Compound; Symmetry; Case; Theory; Result; experiment
B2 CoAl; Pm-3m; at 3 GPa; r2SCAN; "density of states within about 0.2 eV of the Fermi level 0.335 states/eV per atom; mean Fermi velocity 3.038 10⁵ m/s; melting point 2500 K"; CoAl (Pm-3m) at ambient pressure: melting point = 1648 °C, or 1921 K
cubic BaTiO3; Pm-3m; +3.6% shear strain between [110] and [001]; LDA; theoretical smallest direct gap 1.680 eV; unstrained BaTiO3 (Pm-3m): band gap = 3.41 eV (thermal gap from high-temperature equilibrium conductivity (above 600 C), conductivity minimum vs PO2)